First-principles data

Ga5N4As (space group R3m), neutral Ga vacancy (site 5 of 5), 30-atom cell, from the pure elements / DFT-LDA (remark: doubtful: it includes the strain energy of another functional's geometry) / formation enthalpy: 3.87 eV
TiMo6CrN8 (space group #2), neutral vacancy on the molybdenum sublattice (V_Mo) (site 1 of 3), 32-atom supercell, elemental reference states / r²SCAN / formation enthalpy: 0.94 eV